Calculated properties

Compound & Space group & Case & Functional & Remark & Result \\
\hline
tetragonal V$_{2}$Hf & No. 139 & - & GGA-PBEsol & - & density of states within about 0.2 eV of the Fermi level 1.235 states/eV per atom; mean Fermi velocity 2.869 10⁵ m/s; Drude plasma energy (mean over directions) 4.679 eV; Drude plasma energy (in the basal plane) 4.965 eV; Drude plasma energy (along c) 4.048 eV; resistivity times mean free path, ρλ (mean over directions) 7.711 10⁻¹⁶ Ω m² \\
tetragonal Mo$_{2}$ZrCN$_{2}$ & No. 107 & - & HSE & - & density of states within about 0.2 eV of the Fermi level 0.331 states/eV per atom \\
tetragonal Bi$_{2}$AsN & No. 123 & - & r²SCAN & - & density of states within about 0.2 eV of the Fermi level 0.183 states/eV per atom \\
rhombohedral SnPd$_{2}$Au$_{2}$Sb & No. 160 & lattice parameters set to Au$_{2}$In$_{2}$SnSb values & rev-vdW-DF2 & - & density of states within about 0.2 eV of the Fermi level 0.523 states/eV per atom \\
B2 NiMn & Pm-3m & +4.5% uniaxial strain along [001] & BLYP & - & density of states within about 0.2 eV of the Fermi level 0.703 states/eV per atom; mean Fermi velocity 3.472 10⁵ m/s; spin polarisation near the Fermi level -61.55 %; largest spin moment on one atom 3.547 μB; energy relative to the unstrained cell 0.306 meV/atom; uniaxial stress, positive in tension 0.396 GPa \\
NiAs-type SnCu & P63/mmc & -1.2% biaxial strain in the (10-10) plane & r²SCAN & - & density of states within about 0.2 eV of the Fermi level 0.313 states/eV per atom; mean Fermi velocity 11.94 10⁵ m/s; energy relative to the unstrained cell 1.908 meV/atom; mean in-plane stress, positive in tension -1.559 GPa \\
tetragonal Zn$_{2}$NbTi & No. 123 & +2% uniaxial deformation along [100] & SCAN & - & density of states within about 0.2 eV of the Fermi level 0.608 states/eV per atom; mean Fermi velocity 4.236 10⁵ m/s \\
tetragonal Cu$_{4}$IrRh & No. 123 & - & BEEF-vdW & - & density of states within about 0.2 eV of the Fermi level 1.034 states/eV per atom \\
trigonal AlGa$_{2}$N$_{2}$As & No. 156 & - & SOGGA & - & density of states within about 0.2 eV of the Fermi level 0.177 states/eV per atom \\
rhombohedral GaPdSrBa & No. 160 & under 2 GPa & vdW-DF & - & density of states within about 0.2 eV of the Fermi level 0.953 states/eV per atom; mean Fermi velocity 3.223 10⁵ m/s \\
trigonal Ti$_{2}$Hf$_{2}$O & No. 164 & - & HSE & - & density of states within about 0.2 eV of the Fermi level 0.573 states/eV per atom \\
NiSi2 & Fm-3m & +1.5% biaxial strain in the (110) plane & r²SCAN & - & density of states within about 0.2 eV of the Fermi level 0.278 states/eV per atom; mean Fermi velocity 6.569 10⁵ m/s; energy relative to the unstrained cell 5.304 meV/atom; mean in-plane stress, positive in tension 4.108 GPa \\
tetragonal In$_{2}$Pd & No. 140 & - & HSE & doubtful & density of states within about 0.2 eV of the Fermi level 0.325 states/eV per atom \\
tetragonal InBa$_{5}$ & No. 123 & under biaxial strain of -1.2% in the (100) plane & r2SCAN+SOC & - & density of states within about 0.2 eV of the Fermi level 1.433 states/eV per atom; energy relative to the unstrained cell 1.323 meV/atom; mean in-plane stress, positive in tension -0.301 GPa \\
monoclinic ordered WVSi$_{1.5}$Ge$_{0.5}$ & No. 6 & - & DFT-LDA & - & density of states within about 0.2 eV of the Fermi level 0.612 states/eV per atom \\
hexagonal Y$_{3}$Ca & No. 187 & - & HSE12s & - & density of states within about 0.2 eV of the Fermi level 1.351 states/eV per atom; mean Fermi velocity 1.450 10⁵ m/s \\
trigonal Y$_{3}$SeS$_{2}$ & No. 164 & - & optB88-vdW & - & density of states within about 0.2 eV of the Fermi level 0.496 states/eV per atom \\
orthorhombic ordered Zr$_{1.5}$Ti$_{1.5}$Te$_{2}$ & No. 38 & +2% uniaxial deformation along [100] & r2SCAN+D3(BJ) & doubtful & density of states within about 0.2 eV of the Fermi level 0.469 states/eV per atom \\
rhombohedral Cu$_{4}$RbP$_{3}$ & No. 166 & - & r2SCAN+D3(BJ)-ATM & - & density of states within about 0.2 eV of the Fermi level 0.442 states/eV per atom \\
monoclinic ordered SrZn$_{0.5}$Cd$_{1.5}$SnSi & No. 5 & - & r²SCAN & - & density of states within about 0.2 eV of the Fermi level 0.220 states/eV per atom \\
orthorhombic NiRhLa & No. 74 & - & GGA-PBEsol & - & density of states within about 0.2 eV of the Fermi level 0.660 states/eV per atom; shear modulus (Hill average) 38.21 GPa; Young's modulus (Hill average) 104.8 GPa; Drude plasma energy (mean over directions) 3.451 eV; resistivity times mean free path, ρλ (mean over directions) 14.18 10⁻¹⁶ Ω m²; Poisson's ratio (Hill average) 0.372 \\
δ-Ni$_{2}$Al$_{3}$ & - & uniaxial strain ∥ [11$\bar{2}$0]: -3%, transverse dimensions constant & mBEEF & - & density of states within about 0.2 eV of the Fermi level 0.248 states/eV per atom; energy relative to the unstrained cell 10.27 meV/atom; uniaxial stress, positive in tension -8.318 GPa \\
cubic Ru$_{2}$Gd & No. 227 & - & PBEsol+U & not the ground state & density of states within about 0.2 eV of the Fermi level 1.228 states/eV per atom; largest spin moment on one atom 6.910 μB \\
orthorhombic CuTi$_{3}$ & No. 71 & - & r²SCAN & - & density of states within about 0.2 eV of the Fermi level 1.539 states/eV per atom; mean Fermi velocity 1.990 10⁵ m/s \\